* (112̄0)-oriented rhombohedral Al₄NP₃ surface in No. 160, 3.7 Å film: optB88-vdW electron affinity 3.69 eV
* (101)-oriented tetragonal SrRuGa surface in No. 129, 15.1 Å film: r2SCAN meta-GGA density of states within about 0.2 eV of the Fermi level 0.511 states/eV per atom
* tetragonal MgLa₂Sn₉ in No. 123, neutral vacancy on the tin sublattice (site 1 of 4), 24-atom cell: r2SCAN meta-GGA mean outward shift of the defect site's first shell of neighbours -0.102 Å, largest shift of a host atom 0.185 Å
* (010)-oriented monoclinic In₂B₂PAs₃ surface in No. 8, 3.7 Å film: GGA-PBEsol ionization energy 5.28 eV
* tetragonal Nb₂Ni in No. 140: GGA-PBEsol volume 15.2 Å³/atom
* (110)-oriented cubic TaNbMoMn surface in No. 216, 6.6 Å film: HSE06 hybrid DFT calculated band gap 0.00 eV
* ZrTiSi, (001)-oriented slab, about 7 Å thick (on the ordered crystal's own axes): MS-PBEl calculated band gap 0.00 eV
* orthorhombic Sc₂S₂Te in No. 71: EV93 mean electron mass 0.86 m_e